First-principles data

Q: What does evGW@r2SCAN give for CsRbLi4BiSb in Pmm2 (at 4 GPa)?
A: The calculated bandgap is 2.05 eV.